Q: What does r²SCAN molecular dynamics give for one impact of a neutral 5 eV O atom on restructured form of amorphous SiO2 with F (incidence along the surface normal, lateral distance 0.56 Å to the F atom 1.4 Å below the top and 0.92 Å to the Si atom 2.3 Å below the top, slab temperature 0 K) (remark: not checked against measurements; one trajectory, not a mean; a learned potential made the glass)?
A: The relaxed depth of the O that stays (below the host's highest atom, negative above it) is 0.9 Å, the number of the slab's bonds left broken (between the atoms that remain, after relaxing) is 1 and the number of new bonds in the slab (between the atoms that remain, after relaxing) is 0.00.